Simulation summary

With r²SCAN+SOC, we obtain for GaRhF6 (space group R-3) a volume of 11.6 Å³ per atom.

With DFT-PBEsol, we obtain for Sr2AuN (space group R-3m, No. 166) (remark: without LO-TO splitting) a highest zone-center phonon of 366 cm⁻¹.

Calculations on TlAlS2 (space group C2/c, No. 15) with MACE-MPA-0 (machine-learned potential) (remark: doubtful: it relaxed to a cell whose proportions differ from the given one's by over 8%) yield a volume of 28.1 Å³ per atom.

With r²SCAN+SOC, we obtain for HfNb3C2N2 (space group Pmmm, No. 47) a computed band gap of 0.00 eV.

Calculations on LiCa2AgF6 (space group R3, No. 146) with DFT-PBEsol yield a formation energy of -3.05 eV per atom.

With hybrid DFT (HSE06), we obtain for ScSbSe (space group I4/mmm, No. 139) (at the lattice parameters of ScAsSe) a computed band gap of 0.00 eV.

Calculations on TiNbMoP3 (space group R3, No. 146) with RPA@r²SCAN yield a formation energy of -0.97 eV per atom.

With rVV10, we obtain for PtPdSe4 (space group P2_1/c, No. 14) (+1.5% isotropic strain within the (001) plane) (remark: without LO-TO splitting) a highest zone-center phonon of 230 cm⁻¹.

Calculations on PtAuCuZn (space group Pmmm, No. 47) with rev-vdW-DF2 yield a volume of 14.5 Å³ per atom.

Calculations on CdHgVO4 (space group Cm, No. 8) with hybrid DFT (HSE06) yield a formation energy of -1.47 eV per atom.

Calculations on CsReCl6 (space group R-3) with DFT (r2SCAN) yield a volume of 28.7 Å³ per atom.

With DFT (r2SCAN), we obtain for SrAl2O4 (space group P2_1/m, No. 11) a mean electronic relative permittivity of 3.115 and a long-wavelength refractive index (mean over directions) of 1.765. When SrAl2O4 (P21) is measured, the refractive index is 1.663 (at 589 nm, greatest principal value).